r2SCAN molecular dynamics run on clean m-HfO₂(-111), one impact of a neutral 25 eV Ar atom, θ = 75°, impact parameters 1.67 Å to Hf at 0.9 Å below the top and 1.94 Å to O at 0.4 Å below the top, T = 0 K, snapshot at maximum force on the projectile (remark: one trajectory, not a mean) finished: F_net on the projectile = 11.9 eV/Å, nearest-neighbour projectile–Hf separation dNN = 2.10 Å, depth of the incident particle beneath the highest host atom (negative when above) = -1.05 Å
r2SCAN molecular dynamics run on clean β-Si₃N₄ (0001) surface after reconstruction, one impact of a neutral 25 eV H atom, 0 K slab, normal-incidence trajectory whose line lies 1.78 Å from N 0.8 Å under the top and 0.46 Å from Si 1.9 Å under the top, taken at the projectile's force maximum (remark: one trajectory, not a mean) finished: F_net on the projectile = 67.4 eV/Å, nearest-neighbour projectile–Si separation dNN = 0.79 Å, depth of the incident particle beneath the highest host atom (negative when above) = 1.30 Å, E_kin of the projectile = 8.26 eV
r2SCAN molecular dynamics run on F-terminated Si(100)-(2×1) (one F per dimer atom), one impact of a neutral 35 eV Ar atom, normal-incidence trajectory aimed 0.1 Å off the highest atom (F), 0.11 Å from F at height 1.5 Å above the top and 0.60 Å from top-level Si, slab at 0 K, at the moment the force on the projectile is greatest (remark: one trajectory, not a mean) finished: F_net on the projectile = 40.1 eV/Å, nearest-neighbour projectile–F separation dNN = 1.41 Å, depth of the incident particle beneath the highest host atom (negative when above) = -2.56 Å, E_kin of the projectile = 10.48 eV
r2SCAN molecular dynamics run on bare TiN(100) surface, one impact of a neutral 50 eV Ar atom, incident at 55° from the normal, on a line that passes 1.89 Å from N at the top and 1.72 Å from Ti 0.2 Å below the top, slab at 0 K, at the moment of the greatest force on the projectile (remark: one trajectory, not a mean) finished: F_net on the projectile = 21.3 eV/Å, nearest-neighbour projectile–N separation dNN = 1.53 Å, depth of the incident particle beneath the highest host atom (negative when above) = -0.96 Å, E_kin of the projectile = 25.62 eV
r2SCAN molecular dynamics run on siloxane-bridged bare quartz SiO₂(0001) (α phase), one impact of a neutral 25 eV Ar atom, normal incidence, impact line 1.66 Å from a top O atom and 1.59 Å from another O atom 0.2 Å below the top, slab at 0 K, at peak force on the projectile (remark: one trajectory, not a mean) finished: F_net on the projectile = 12.6 eV/Å, nearest-neighbour projectile–O separation dNN = 1.93 Å, depth of the incident particle beneath the highest host atom (negative when above) = -0.67 Å, E_kin of the projectile = 16.07 eV
r2SCAN molecular dynamics run on bare Mo(110), one impact of a neutral 75 eV Ar atom, incident along the normal, aimed at a point 0.1 Å from the middle of the widest gap between the top atoms, on a line that passes 1.56 Å from Mo at the top and 1.72 Å from Mo at the top, slab at 0 K, at the moment of the greatest force on the projectile (remark: one trajectory, not a mean) finished: F_net on the projectile = 138.6 eV/Å, nearest-neighbour projectile–Mo separation dNN = 1.31 Å, depth of the incident particle beneath the highest host atom (negative when above) = 1.05 Å, E_kin of the projectile = 11.26 eV
r2SCAN molecular dynamics run on single layer of WSe₂, one impact of a neutral 35 eV Ar atom, impinging along the normal, 0.1 Å off the middle of the widest gap between top atoms, lateral distances 1.81 Å and 1.94 Å to two Se atoms at the top, 0 K slab, when the force on the projectile peaks (remark: one trajectory, not a mean) finished: F_net on the projectile = 15.5 eV/Å, nearest-neighbour projectile–Se separation dNN = 1.99 Å, depth of the incident particle beneath the highest host atom (negative when above) = -0.70 Å, E_kin of the projectile = 21.61 eV